With ωB97X-D3(BJ), we obtain for gaseous Ta(SiMe3)F4 (name: tetrafluoro(trimethylsilyl)tantalum) a Hirshfeld charge on Ta of 0.79 e, a Hirshfeld charge on the trimethylsilyl ligand of 0.09 e and a Hirshfeld charge q(F) per atom of -0.22 e.
Calculations on the reaction O-H* + Ru(EtCp)2 → O-Ru(EtCp)* + EtCpH (Ru(EtCp)2 = bis(ethylcyclopentadienyl)ruthenium) on a-InGaZnO₄ with a surface OH coverage of 6.9 per nm² (cell footprint 1.16 nm²) with r2SCAN+rVV10 (remark: one patch of a glass that a learned potential made; the slab has a lower form) yield a Bader net atomic charge of the reacting O at the saddle point of -1.27 e, a Bader net atomic charge of the reacting H at the saddle point of 0.18 e and a Bader net atomic charge of the reacting Ru at the saddle point of 0.78 e.
Calculations on the conversion of [Ni(H₂O)₆]²⁺ to dissolved [Ni(C₃H₅NO₂S)(H₂O)₃] in water with uptake of one C₃H₅NO₂S²⁻ and loss of 3 H₂O (ligand, in any protonation state: L-cysteinate) with PBE0-D3(BJ)/SMD//B3LYP-D4 with 12 explicit outer waters (remark: the same calculation in ωB97M-V/SMD missed its lab check; the method's mean absolute error on like measurements is 2.2 log units) yield a log10 of the association constant at 25 °C of 17.5.
With one-shot HSE06 on r2SCAN+rVV10 orbitals and geometries, we obtain for a free-standing (112) slab of tetragonal (P42/nmc) ZrO₂ with 8 cation layers (orientation given for a 3.6 × 3.6 × 5.2 Å bulk cell, each surface with 3 NH in place of 3 O per 37 Å²) (remark: not checked against measurements; sensitive to the arrangement of H; the k-mesh can miss a band edge) an E_vac − E_CBM(bulk) averaged over both faces of 0.50 eV.
With PBEsol, we obtain for the band of the rock of CH3 bonded to Si (mixed with the antisymmetric Si-C stretch of CH3 bonded to Si; the 2nd highest in wavenumber of 3 such; 2 modes per cell) at the reacting site after the step O-H* + SiMe3(NMe2) → O-SiMe3* + HNMe2 on hydroxyl-covered wurtzite-type ZnO(0001) with 5.6 bridged OH groups per nm² (cell covering 1.1 square nanometres) (remark: not checked against measurements; the slab has an unscreened polarization field; the product may have lower forms; rough, from few k-points) an I_IR per cell (in-plane, x + y) of 53 km/mol.
Calculations on the point defect Bi(Te) in α-GeTe in R3m (atoms exchanged with reservoirs of the pure elements) with r2SCAN+rVV10 with HSE06 band edges (remark: not checked against measurements) yield a formation energy ΔE_f with the Fermi level at the center of the bandgap of 0.65 eV and a defect charge state q (E_F at midgap) of -1 e.
With optB88-vdW//rev-vdW-DF2, we obtain for Si-terminated PtSi(011) with adsorbed cyclo[C(CH₃)(SiCl)CHCHCHCH] (axes b < a < c) (remark: the same calculation in rev-vdW-DF2 missed its lab check; the surface itself rearranges) a formation energy (gas-phase reference states: CH₄, SiH₄, HCl, H₂) of 3.80 eV.
Calculations on polar orthorhombic (Pca21) Hf₀.₅Zr₀.₅O₂ with Y on 6.25% of the cation sites and F on 3.12% of the anion sites (fully relaxed, one Hf₁₅Zr₁₅Y₂O₆₂F₂ SQS, uniform shift-across (SA) switching path through Pbcm, O passing through the cation planes) with LDA (remark: the same calculation in r2SCAN+rVV10 missed its lab check; real films switch at far lower fields) yield an intrinsic coercive field for forward switching, from the steepest slope of the energy path of 16.1 MV/cm and an E_c,int from the path's maximum slope, backward direction of 16.1 MV/cm.